* AsTe (space group Fm-3m), -0.5% uniaxial strain along [001]: r²SCAN+D3(BJ) volume 25.1 A^3/atom
* NiCoFe5Mn (space group Immm), +1.5% biaxial strain in the (001) plane: PBEsol computed band gap 0.00 eV
* Al2In2NAs3 (space group Pmm2), -2% uniaxial strain along [001]: MACE-MPA-0 (machine-learned potential) volume 22.2 A^3/atom
* C8H8N2O2 (space group C2/c), at 1.5 GPa: GW (G₀W₀@PBE) computed minimum direct band gap 4.112 eV
* ZnPt4Hf2Mg (space group R-3m), -1.2% uniaxial strain along [0001]: HSE06 volume 16.6 A^3/atom
* Ag3TaS3Te (space group R3m): PBEsol total (electronic + ionic) dielectric constant 6.0
* Mo3GeSi5 (space group I4mm), +2% biaxial strain in the (110) plane, other dimensions held: PBEsol+DMFT largest persistent d-electron local moment in the paramagnet 0.054 Bohr magnetons, highest instantaneous on-site magnetic moment of the d electrons 1.693 Bohr magnetons, mass enhancement factor 1.060
* NaAuI6 (space group P-1): PBEsol (remark: doubtful) mean electronic dielectric constant ε∞ 9.242, direction-averaged n(0) 3.040
* AlCu2Rh2Ti3 (space group Pmm2), +0.8% biaxial strain in the (001) plane: r²SCAN electronic density of states near the Fermi level (within about 0.2 eV) 0.840 states/eV per atom, strain energy per atom 0.244 meV per atom, average in-plane stress (σxx + σyy)/2 (tensile > 0) 0.656 GPa
* NbW2MoS8 (space group P3m1), +1.2% uniaxial strain along [1-100]: r²SCAN+rVV10 electronic density of states near the Fermi level (within about 0.4 eV) 0.195 states/eV per atom, strain energy per atom 1.668 meV per atom, σ (uniaxial, tension positive) 2.451 GPa
* CdY (space group Pm-3m): PBEsol bulk modulus B0 65 GPa
* Ni2VSi3 (space group Ibam): v2-sregTM electronic density of states near the Fermi level (within about 0.4 eV) 0.545 states/eV per atom